First-principles data

Calculations on gaseous Te(vinyl)2 (name: divinyltellurium) with binary-encounter-Bethe (BEB) theory on Hartree-Fock orbitals with an ωB97M-V threshold (remark: not checked against measurements) yield a total electron ionization cross section at 8 eV of 0.0849 Å², a total electron ionization cross section at 10 eV of 0.811 Å², a total electron ionization cross section at 12 eV of 1.83 Å², a total electron ionization cross section at 15 eV of 3.90 Å², a total electron ionization cross section at 20 eV of 7.03 Å² and a total electron ionization cross section at 30 eV of 11.4 Å².